DFT results

Cu2S2Sr (I4/mmm, No. 139) by r²SCAN → energy separation between the two highest valence bands 0.00 eV
GeO3Pb (R-3, No. 148) by r²SCAN → energy separation between the two highest valence bands 0.17 eV
F12P2Pb (P-4m2, No. 115) by r²SCAN+rVV10 → energy separation between the two highest valence bands 0.24 eV
CCs2O3 (P2_1/c, No. 14) by r²SCAN → energy separation between the two highest valence bands 0.00 eV
Cs2HfO12W3 (C2, No. 5) by r²SCAN → energy separation between the two highest valence bands 0.01 eV
CuOScSe (P4/nmm, No. 129) by r²SCAN → energy separation between the two highest valence bands 0.00 eV
double perovskite Ba2ILiO6 by r²SCAN → energy separation between the two highest valence bands 0.00 eV
BeGe2O7Sr2 (P-42_1m, No. 113) by r²SCAN → energy separation between the two highest valence bands 0.00 eV
Ba5Bi2Sn (Pnma, No. 62) by r²SCAN+rVV10 → energy separation between the two highest valence bands 0.00 eV
B4H16LiY (P-42m, No. 111) by r²SCAN+rVV10 → energy separation between the two highest valence bands 0.25 eV
Ag7NbS6 (P1) by r²SCAN → energy separation between the two highest valence bands 0.25 eV
delta-O7Si2Y2 (Pnma, No. 62) by r²SCAN → energy separation between the two highest valence bands 0.00 eV